First-principles data

amorphous SiO2/largely crystalline HfO2 with a mixed oxide layer of 50% Ge and 50% La by r2SCAN (remark: a learned potential made the glass) → threshold shift -0.325 V, added thickness 2.819 Å, energy per cation from its crystalline oxide -0.192 eV
amorphous SiO2/largely crystalline HfO2 with a mixed oxide layer of 75% Al and 25% La by r2SCAN (remark: a learned potential made the glass) → threshold shift -0.220 V, added thickness 2.206 Å, energy per cation from its crystalline oxide 0.110 eV
amorphous SiO2/largely crystalline HfO2 with a mixed oxide layer of 50% Ra and 50% Th by r2SCAN (remark: a learned potential made the glass) → threshold shift -0.759 V, added thickness 3.520 Å, energy per cation from its crystalline oxide -0.339 eV
amorphous SiO2/largely crystalline HfO2 with an oxide layer of 50% Al and 50% Ti, at 3.6×10¹⁴ cations/cm² by r2SCAN (remark: a learned potential made the glass; this method failed its lab check) → threshold shift 0.027 V, added thickness 1.157 Å, energy per cation from its crystalline oxide 0.302 eV
amorphous SiO2/largely crystalline HfO2 with a mixed oxide layer of 75% Sm and 25% Ga by r2SCAN (remark: a learned potential made the glass) → threshold shift -0.354 V, added thickness 2.627 Å, energy per cation from its crystalline oxide -0.122 eV
amorphous SiO2/largely crystalline HfO2 with a mixed oxide layer of 50% Nb and 50% Y by r2SCAN (remark: a learned potential made the glass) → threshold shift -0.158 V, added thickness 2.933 Å, energy per cation from its crystalline oxide -0.154 eV
a-SiO2/mostly crystalline HfO2 interface with a layer of Tl oxide at a coverage of 10.9×10¹⁴ cations/cm² by r2SCAN (remark: a learned potential made the glass; this method failed its lab check) → threshold shift -1.462 V, added thickness 4.061 Å, energy per cation from its crystalline oxide -0.490 eV
amorphous SiO2/largely crystalline HfO2 with an oxide layer of 50% Tc and 50% Y, at 3.6×10¹⁴ cations/cm² by r2SCAN (remark: a learned potential made the glass; this method failed its lab check) → threshold shift -0.266 V, added thickness 2.197 Å, energy per cation from its crystalline oxide 0.097 eV
amorphous SiO2/largely crystalline HfO2 with a mixed oxide layer of 75% Dy and 25% Ti by r2SCAN (remark: a learned potential made the glass) → threshold shift -0.188 V, added thickness 2.526 Å, energy per cation from its crystalline oxide -0.018 eV
amorphous SiO2/largely crystalline HfO2 with a mixed oxide layer of 50% Gd and 50% Sc at 3.6×10¹⁴ cations/cm² by r2SCAN (remark: a learned potential made the glass; this method failed its lab check) → threshold shift -0.132 V, added thickness 1.230 Å, energy per cation from its crystalline oxide 0.019 eV
amorphous SiO2/largely crystalline HfO2 with a mixed oxide layer of 75% Pm and 25% W by r2SCAN (remark: a learned potential made the glass) → threshold shift -0.418 V, added thickness 3.039 Å, energy per cation from its crystalline oxide -0.319 eV
amorphous SiO2/largely crystalline HfO2 with a mixed oxide layer of 75% Lu and 25% La by r2SCAN (remark: a learned potential made the glass) → threshold shift -0.294 V, added thickness 2.599 Å, energy per cation from its crystalline oxide -0.017 eV
amorphous SiO2/largely crystalline HfO2 with a mixed oxide layer of 75% Li and 25% Sr by r2SCAN (remark: a learned potential made the glass) → threshold shift -1.035 V, added thickness 1.340 Å, energy per cation from its crystalline oxide -0.854 eV
amorphous SiO2/largely crystalline HfO2 with a mixed oxide layer of 75% Nd and 25% Mo by r2SCAN (remark: a learned potential made the glass) → threshold shift -0.444 V, added thickness 3.155 Å, energy per cation from its crystalline oxide -0.386 eV
amorphous SiO2/largely crystalline HfO2 with a mixed oxide layer of 75% Na and 25% Tb by r2SCAN (remark: a learned potential made the glass) → threshold shift -1.317 V, added thickness 1.817 Å, energy per cation from its crystalline oxide -1.017 eV
amorphous SiO2/largely crystalline HfO2 with a mixed oxide layer of 75% B and 25% Ga by r2SCAN (remark: a learned potential made the glass) → threshold shift 0.026 V, added thickness 2.164 Å, energy per cation from its crystalline oxide 0.188 eV
amorphous SiO2/largely crystalline HfO2 with an oxide layer of 50% Tm and 50% Y by r2SCAN (remark: a learned potential made the glass) → threshold shift -0.305 V, added thickness 2.562 Å, energy per cation from its crystalline oxide 0.070 eV
amorphous SiO2/largely crystalline HfO2 with an oxide layer of 75% Ge and 25% Pa by r2SCAN (remark: a learned potential made the glass) → threshold shift -0.126 V, added thickness 2.863 Å, energy per cation from its crystalline oxide 0.304 eV
amorphous SiO2/largely crystalline HfO2 with a mixed oxide layer of 75% La and 25% Ga by r2SCAN (remark: a learned potential made the glass) → threshold shift -0.557 V, added thickness 2.722 Å, energy per cation from its crystalline oxide -0.411 eV
amorphous SiO2/largely crystalline HfO2 with a mixed oxide layer of 50% Ge and 50% Sr at 3.6×10¹⁴ cations/cm² by r2SCAN (remark: a learned potential made the glass; this method failed its lab check) → threshold shift -0.440 V, added thickness 1.361 Å, energy per cation from its crystalline oxide -0.656 eV
amorphous SiO2/largely crystalline HfO2 with a mixed oxide layer of 50% Ta and 50% Zr at 10.9×10¹⁴ cations/cm² by r2SCAN (remark: a learned potential made the glass; this method failed its lab check) → threshold shift -0.177 V, added thickness 4.403 Å, energy per cation from its crystalline oxide 0.285 eV
amorphous SiO2/largely crystalline HfO2 with a mixed oxide layer of 50% Al and 50% Sc by r2SCAN (remark: a learned potential made the glass) → threshold shift -0.108 V, added thickness 2.035 Å, energy per cation from its crystalline oxide 0.355 eV
amorphous SiO2/largely crystalline HfO2 with an oxide layer of Ac, at 10.9×10¹⁴ cations/cm² by r2SCAN (remark: a learned potential made the glass; this method failed its lab check) → threshold shift -0.761 V, added thickness 4.992 Å, energy per cation from its crystalline oxide -0.543 eV
amorphous SiO2/largely crystalline HfO2 with a mixed oxide layer of 50% Ca and 50% Ga by r2SCAN (remark: a learned potential made the glass) → threshold shift -0.454 V, added thickness 1.997 Å, energy per cation from its crystalline oxide -0.291 eV